Within RPBE, a 4-atom Au cluster on Ti(0001) (unreacted with the surface) (remark: the same calculation in r2SCAN+rVV10 missed its lab check; the slab's magnetism may be an artefact) is found to have an energy of the heaped or upright form less the flat-lying form of 1.71 eV.